DFT results

LaAgSb2 [P4/nmm], biaxially strained by +2.4% in the (100) plane by PBEsol (remark: doubtful) -> energy relative to the unstrained cell 10.18 meV/atom